First-principles data

Compound  Space group  Theory  Bulk modulus K [GPa]  measured
FeKS2  P21/c  r2SCAN  22  -
CoHfTa  P4/mbm  r2SCAN  184  -
Er2H6Ni  I4/mmm  r2SCAN  113  -
Sc6O5N  C2/m  r2SCAN  191  -
Be3Re  Pm-3m  PBEsol  199  -
Co2Hf2SbSn  P321  r2SCAN  144  -
AlCu2GaO4  R-3m  r2SCAN  181  -
GeIrLu  Pnma  r2SCAN  157  -
CuMn4NaTe6  Cm  r2SCAN  37  -
Sr4Ga10Sn13  I-43m  PBEsol  47  -
DyO2SY  P3m1  r2SCAN  129  -
Ba2Nb10O32Ta5  P1  r2SCAN  141  -
B6Nb5Ni2Tc  Cm  PBEsol  283  -
AgAl3O12Si3Tl2  Cc  r2SCAN  28  -
K3Mo2O7  I4/mmm  r2SCAN+rVV10  115  -
Ba3Ni2  P-6m2  r2SCAN  16  -
Bi6PoTe2  P-3m1  r2SCAN+D4  32  -
BCr3O6  Pnma  r2SCAN+U  219  -
PdSnTe  P213  r2SCAN+rVV10  91  -
GaSe3Y4  I4/mmm  r2SCAN  75  -
GeTe  R-3m  r2SCAN+rVV10  28  GeTe (R3m): bulk modulus 49.9 GPa
Mo2NaO4Rb  R-3m  r2SCAN+U  107  -
NOTa  Pbca  r2SCAN  247  -
GeIn2Te3  Immm  r2SCAN  48  -
AlSb2Ta5  I4/mcm  r2SCAN+rVV10  195  -
Al2CdO4  R-3  r2SCAN  125  -
CaCoO6Ti2  R3  r2SCAN+U  164  -
BeCrP2O7  P21  r2SCAN+U  64  -
NaZnMoO4(OH)  Pnma  r2SCAN+rVV10  66  -
AgIn2NaSe4  P2/c  r2SCAN+rVV10  58  -
O3Rb2Sn2  Pmmn  r2SCAN  25  -
Ba3Zn2Ge4  P-62m  r2SCAN  47  -